DFT results

According to r²SCAN, rock-salt BaSe has a hole effective mass mh* harmonically averaged over directions of 0.528 m₀.
At the PW91 level, cubic Cu3HgC [Pm-3m] shows a N(E) within ~0.2 eV of EF of 0.290 states/eV per atom.
At the PBE level, trigonal LiSbS2 [P-3m1] (remark: without LO-TO splitting) shows a highest optical phonon frequency at Γ of 318 cm^-1.
At the PBE0 level, cubic Mg4GeSiO8 [F-43m] shows a calculated direct band gap of 6.604 eV.
According to PBE, monoclinic HfGeSiO6 [P2] (remark: doubtful) has a hole effective mass mh* harmonically averaged over directions of 2.551 m₀.
At the PBE level, tetragonal Cr2HfCN2 [I4/mmm] (shear strain of +6.75% between the [110] and [001] directions) (remark: not the ground state) shows a net spin moment of 0.83 Bohr magnetons per atom.
At the PBE level, orthorhombic TiSi2O6 [C222] (+1% (001) biaxial strain) shows a unit-cell parameter a of 5.231 angstrom, a cell length b of 9.586 angstrom, a c lattice constant of 5.783 angstrom, a density of 2.291 g/cc, an average nearest-neighbor distance ⟨dNN⟩ of 1.653 angstrom and a minimum first-shell distance around Si of 1.628 angstrom.
At the PBE level, monoclinic Pt3Cd3Ga2 [Pm] shows a density of 11.01 g/cc, an average nearest-neighbor distance ⟨dNN⟩ of 2.643 angstrom, a unit-cell parameter a of 5.078 angstrom, a cell length b of 4.178 angstrom, a c lattice constant of 7.549 angstrom and a conventional unit cell angle β of 90.73 °.